Calculated properties

Ag2Sb2MnSe6 (space group C2/m); DFT (r2SCAN); polycrystalline longitudinal elastic wave velocity v_l: 3.505 km s⁻¹; aggregate shear-wave velocity V_S: 1.839 km s⁻¹; Debye temperature from elastic wave velocities: 212.5 K